Simulation summary

formula	symmetry	system	method	a-axis lattice constant [angstrom]	b-axis lattice constant [angstrom]	cell length c [angstrom]	avg. dopant–NN distance (4 neighbors) [angstrom]	relative change in volume per atom [%]
orthorhombic Al4CO4	Cmc21	arsenic-for-aluminum substitution (site 3 of 3), 1/16 substitution	HSE	5.787	8.551	9.026	2.098	0.085